DFT results

a hydrogen-like model (on r2SCAN+rVV10's band mass) gives interstitial F in Ag2CdGeTe3Se (Cm) (remark: a hydrogen-like estimate) an E_A − E_V of 0.04 eV and a depth of the deepest CTL from the closest band edge of 0.04 eV.

DFT-LDA predicts that hexagonal ScPd6Si4 (P-6m2) has a shear modulus μ of 59 GPa and a modulus of elasticity in tension of 162 GPa.

DFT (r2SCAN) gives monoclinic Ag8Hg3Ge4MoO16 (C2) a volumetric mass density of 7.28 g/cm^3, a signed distance to the hull of all other phases (positive above) of 200 meV atom⁻¹ and an E_coh of 3.70 eV atom⁻¹.

HSE06 with spin-orbit coupling where it matters, averaged at 300 K, over all directions gives tetragonal Al2SbAs (I-42d) a direction-averaged hole mass from HSE06 of 0.51 mₑ.

DFT (r2SCAN) gives tetragonal Y3MgRu2 (P4/mmm) (remark: with most of the surface rearranged) a degree of elongation of the equilibrium particle shape of 1, an equilibrium crystal shape (ECS) flatness of 1.53, a largest {hkl} Wulff area fraction of 53 %, a Wulff-averaged surface energy of 1.067 J/m², an energy of formation of a 5 nm nanocrystal of -0.096 eV atom⁻¹ and a sphericity (Wulff construction) of 0.87.

DFT (r2SCAN) predicts that the (11-21) surface plane of hexagonal LaNiIn (P-62m) (alternative slab cut, spin polarization off) has an E_surf of 1.04 J/m².

r2SCAN+U gives ilmenite-type MnSnO3 a largest local moment of 4.21 μ_B, a magnetisation μ_0M of 0.00 T and a lowest energy among non-FM spin configurations, referenced to FM of -13 meV per magnetic atom.

DFT (r2SCAN) gives Cu7Al (Fm-3m) an E_form of -0.09 eV atom⁻¹.